1. Pb₂SeTe (space group P3m1, trigonal): vdW-DF-C09 energy of formation -0.27 eV per atom
2. CoNiCuAl₃ (space group Cmcm, orthorhombic): PBEsol energy of formation -0.33 eV per atom
3. NaScPBr (space group R3m, rhombohedral): MACE-MPA-0 (machine-learned potential) energy of formation -1.31 eV per atom
4. Si3C2Ge (space group I-4m2): PBE energy of formation 0.17 eV per atom
5. CuAsTe₂ (space group R3̄m, rhombohedral): SevenNet-0 (machine-learned potential) energy of formation 0.01 eV per atom
6. PbPdHfO₄ (space group I4mm, tetragonal): PBE (remark: doubtful: it includes the strain energy of another functional's geometry) energy of formation -1.51 eV per atom
7. Zn₂ZrTiO₆ (space group C2/m, monoclinic): PBE energy of formation -2.43 eV per atom
8. Sc₂GaAl₃N₆ (space group Cm, monoclinic): PBEsol energy of formation -1.35 eV per atom